* monoclinic TaSbS4 [P2/m]: r2SCAN+rVV10 absorption of a small sphere in water (400 to 700 nm) 15 μm²/μm³, absorption of a small sphere in water (700 to 1350 nm) 2.7 μm²/μm³
* orthorhombic LiInZrS4 [Imma]: DFT-r2SCAN mean Bader basin volume (Li) 3.8 Å³, mean Bader basin volume (In) 15.1 Å³, mean Bader basin volume (Zr) 12.4 Å³, mean Bader basin volume (S) 30.7 Å³
* orthorhombic Rh2Ga [Pnma]: DFT-r2SCAN states at the Fermi level per eV per atom of its element (Rh 4d) 0.78, states at the Fermi level per eV per atom of its element (Ga 4s) 0.037, states at the Fermi level per eV per atom of its element (Ga 4p) 0.11
* cubic ThHg2Cd [Fm-3m]: DFT-r2SCAN absorption of a small sphere in water (400 to 700 nm) 18 μm²/μm³, absorption of a small sphere in water (700 to 1350 nm) 4.9 μm²/μm³
* orthorhombic SrTeSe3 [Pnma]: r2SCAN+rVV10 mean Bader charge (Sr) 1.53 e, mean Bader charge (Te) 0.86 e, mean Bader charge (Se) -0.80 e
* orthorhombic TiNb2Sb [Ama2]: DFT-r2SCAN interband ε2 (3 eV) 18, interband ε2 (5 eV) 9.0
* Ca2Cu7Al3 [P2/m]: DFT-r2SCAN mean Bader charge (Ca) 1.38 e, mean Bader charge (Cu) -0.82 e, mean Bader charge (Al) 0.99 e
* Hf2RhGe [P21/m]: DFT-r2SCAN absorption of a small sphere in water (400 to 700 nm) 15 μm²/μm³, absorption of a small sphere in water (700 to 1350 nm) 5.8 μm²/μm³
* Rb3NaTh2S6 [C2/m]: r2SCAN+rVV10 mean Bader charge (Rb) 0.80 e, mean Bader charge (Na) 0.87 e, mean Bader charge (Th) 2.38 e, mean Bader charge (S) -1.34 e
* tetragonal VCuSn4 [P4/mcc]: DFT-r2SCAN nearest neighbours (Cu–Cu) 2.72 Å, nearest neighbours (V–V) 2.72 Å, nearest neighbours (V–Sn) 2.85 Å
* C4H8N3O3P [P21]: r2SCAN+rVV10 mean Bader basin volume (C) 8.8 Å³, mean Bader basin volume (H) 4.4 Å³, mean Bader basin volume (P) 3.8 Å³, mean Bader basin volume (O) 17.9 Å³, mean Bader basin volume (N) 15.2 Å³
* orthorhombic La3Ag2Sn [Cmmm]: DFT-r2SCAN plasma frequency 3.29 eV, rms Fermi velocity 3.81 ×10⁵ m/s, resistivity times mean free path 19.1 ×10⁻¹⁶ Ω m², lowest plasma frequency 3.02 eV, highest plasma frequency 3.72 eV, resistivity times mean free path along best axis 15.4 ×10⁻¹⁶ Ω m²
* tetragonal V2CrZn [P4/mmm]: DFT-r2SCAN largest spin moment within a sphere 0.62 μB
* rhombohedral MgAg4Sb2 [R-3m]: DFT-r2SCAN reflectance (450 nm) 60 %, reflectance (550 nm) 57 %, reflectance (633 nm) 55 %, reflectance (650 nm) 54 %
* Nd2CuGe2O8 [Cm]: DFT-HSE06 (remark: 4f levels left out) calculated band gap 3.96 eV
* C14H18Cl2N2O2Ti [Cc]: r2SCAN+rVV10 electron mass (at 5° from [101]) 17 m_e, electron mass (at 24° from a) 20 m_e, electron mass (along b) 22 m_e